First-principles data

ωB97M-V//ωB97X-D3(BJ) predicts that electron-impact ion-pair formation from gas-phase InH3(PH3) producing InH3⁻ and PH3⁺ (remark: not checked against measurements) has a thermochemical threshold energy at 0 K of 9.70 eV. r2SCAN-D4//ωB97X-D3(BJ) predicts that the gas-phase dissociative electron attachment e⁻ + 4-CF3C6H4NH2 → C6H6N (SMILES Nc1cc[c]cc1) + CF3⁻ (parent molecule: 4-(trifluoromethyl)aniline) (remark: not checked against measurements) has a thermochemical threshold energy at 0 K of 3.00 eV. ωB97M-V//ωB97X-D3(BJ) gives gas-phase NH2⁺ formation via e⁻ + TiCl2(NH2)2 → TiCl2(NH2) + NH2⁺ + 2e⁻ (remark: not checked against measurements; unsure, as CCSD(T) disagrees) a thermochemical threshold energy at 0 K of 14.38 eV. CCSD(T)//ωB97X-D3(BJ) predicts that the gas-phase dissociative electron attachment e⁻ + Sn(O)Me → SnO + CH3⁻ (remark: not checked against measurements) has a thermochemical threshold energy at 0 K of 0.34 eV. r2SCAN-D4//ωB97X-D3(BJ) predicts that the gas-phase dissociative electron attachment e⁻ + Fe(C4H6)(CO)3 → Fe(CO)3⁻ + 1,3-C4H6 (ligand: butadiene) (remark: not checked against measurements; the double hybrid and the other functionals disagree; a ground state's spin is unsure) has a thermochemical threshold energy at 0 K of 0.74 eV. B2GP-PLYP-D3(BJ)//ωB97X-D3(BJ) gives the gas-phase dissociative ionization e⁻ + PCl2(SMe) → PCl2 + SMe⁺ + 2 e⁻ (remark: not checked against measurements) a thermochemical threshold energy at 0 K of 11.75 eV. r2SCAN-D4//ωB97X-D3(BJ) predicts that the gas-phase ion-pair formation e⁻ + ReI → Re⁺ + I⁻ + e⁻ (remark: not checked against measurements; a ground state's spin is unsure) has a thermochemical threshold energy at 0 K of 6.88 eV. PBE0-D3(BJ)//ωB97X-D3(BJ) predicts that the gas-phase dissociative ionization e⁻ + RhCp(C2H4) → RhCp + C2H4⁺ + 2 e⁻ (remark: not checked against measurements) has a thermochemical threshold energy at 0 K of 12.06 eV. PBE0-D3(BJ)//ωB97X-D3(BJ) gives the Mg(OH) + H⁺ + 2e⁻ channel in the electron ionization of gas-phase MgH(OH) (remark: not checked against measurements) a thermochemical threshold energy at 0 K of 16.42 eV. r2SCAN-D4//ωB97X-D3(BJ) predicts that the gas-phase dissociative electron attachment e⁻ + RhF2(NH2) → RhF(NH2) + F⁻ (remark: not checked against measurements; a ground state's spin is unsure) has a thermochemical threshold energy at 0 K of 0.56 eV. B2GP-PLYP-D3(BJ)//ωB97X-D3(BJ) predicts that the gas-phase ion-pair dissociation e⁻ + CuCl(C2H4) → Cu(C2H4)⁺ + Cl⁻ + e⁻ (remark: not checked against measurements) has a thermochemical threshold energy at 0 K of 7.55 eV. ωB97M-V//ωB97X-D3(BJ) gives the gas-phase DEA reaction CFBr2I + e⁻ → CBr2I⁻ + F (remark: not checked against measurements) a thermochemical threshold energy at 0 K of 2.11 eV.